| crystal | space group | case | method | theoretical maximum bandgap in the neighbourhood of the Fermi energy [eV] | theoretical energy gap between occupied and unoccupied states [eV] | net magnetic moment of the simulation cell (spin only) [Bohr magnetons] | largest atomic spin magnetic moment [Bohr magnetons] |
|---|---|---|---|---|---|---|---|
| ordered Mg0.75Cd0.25Se | P-43m, #215 | Cd-site Cu, 1/8 substitution | HSE06 | 1.912 | 1.043 | 1 | 0.505 |